Calculated properties

We ran r2SCAN on Co3FeHf2 in R-3m and found that its interband ε2 at 0.5 eV is 58, its interband ε2 at 0.75 eV is 47, its interband ε2 at 1 eV is 39, its interband ε2 at 1.25 eV is 33, its interband ε2 at 1.5 eV is 35 and its interband ε2 at 2 eV is 30.
When Mn4Ti5Mg in P4/mmm is calculated with r2SCAN, the volume-normalised absorption cross-section of a small spherical particle in water over 400–700 nm is 10 μm²/μm³ and the volume-normalised absorption cross-section of a small spherical particle in water over 700–1350 nm is 4.7 μm²/μm³.
When In6Pd in P4/mmm is calculated with r2SCAN, the V/N is 24.5 Å^3/atom.
When GaHgCl4 in P-1 is calculated with r²SCAN+rVV10, the B/G is 1.80, the longitudinal wave velocity is 2.29 km s⁻¹, the transverse sound velocity is 1.29 km s⁻¹, the vm is 1.44 km s⁻¹, the Debye temperature (ΘD) is 144 K and the minimum lattice contribution to the thermal conductivity is 0.30 W/mK.